1. InGaZnO4 (amorphous, quench rate = 3 K/ps), O atom (bonded to 1 In, 1 Ga and 2 Zn; 3.09 Å from the defect) at an O vacancy holding one H (charge +1; as H on metal; the missing O was bonded to 1 Ga and 3 Zn; nearest metals Ga at 1.8 Å, Zn at 1.9 Å, Zn at 2.9 Å, Zn at 3.1 Å and Ga at 3.3 Å): HSE06 on r2SCAN geometries (remark: such values missed their lab check; a learned potential made the glass; includes a lasting rearrangement of the glass) quadrupole coupling C_Q of ¹⁷O 2.69 MHz